DFT results

| crystal | symmetry | case | functional | density of states within about 0.4 eV of the Fermi level [states/eV per atom] |
|---|---|---|---|---|
| As<sub>2</sub>Cu<sub>2</sub>Hf | P-3m1 | point defect S<sub>As</sub>, 1 in 18 | MS1 | 0.254 |